DFT results

With r2SCAN+rVV10, we obtain for a Pca2_1 Hf$_{0.5}$Zr$_{0.5}$O$_2$ (111) slab in vacuum (5 cation layers) (polar axis c, Hf and Zr in alternate planes, with 1 × (3 O replaced by 2 N) on each face per 45 Å² cell) (remark: not checked against measurements) an energy of the crystal that it was cut from relative to the bulk monoclinic (P21/c) phase of 38.7 meV per cation, a vacuum level at the polarization's positive face minus that at its negative face of -1.29 eV and a change in ionisation energy from the bare film (from the bulk band edge, mean of both faces) of -0.75 eV.

Calculations on an isolated HfO$_2$(011) slab of 5 cation layers cleaved from the bulk polar orthorhombic Pmn21 phase (indexed on a 3.4 × 5.1 × 3.8 Å cell, in-plane lattice relaxed, with areas as cut, bare, faces named by its polarization as cut) with PBEsol on r2SCAN+rVV10 geometries (remark: not checked against measurements) yield an energy of the crystal that it was cut from relative to the bulk monoclinic (P21/c) phase of 115.1 meV per cation.

With r2SCAN on r2SCAN+rVV10 geometries, we obtain for a free-standing (111) slab of nonpolar orthorhombic (Pbcn) ZrO$_2$ with 2 cation layers (indexed on a 5.0 × 5.6 × 5.2 Å cell, bare) (remark: not checked against measurements) an energy of the crystal that it was cut from relative to the bulk monoclinic (P21/c) phase of 125.9 meV per cation.